Calculated properties

crystal	symmetry	theory	result
LaNiRhSbP	P4/nmm, #129	DFT (r2SCAN)	unscreened free-carrier plasma energy ħω_p 2.30 eV; unscreened plasma energy (minimum over polarisation directions) 1.93 eV; energy of the lowest plasmon mode 16.41 eV; solar absorptance of an opaque sample 47 %; light transmittance τ$_v$ of a 10 nm layer 26 %; width of the photon-energy range with hyperbolic dispersion 0.00 eV
SrPt$_2$Al	Pnma, #62	DFT (r2SCAN)	unscreened free-carrier plasma energy ħω_p 3.46 eV; unscreened plasma energy (minimum over polarisation directions) 2.95 eV; energy of the lowest plasmon mode 11.31 eV; localised surface plasmon Q factor (−ε$_1$/ε$_2$) for 633 nm light 0.09; solar absorptance of an opaque sample 42 %; light transmittance τ$_v$ of a 10 nm layer 24 %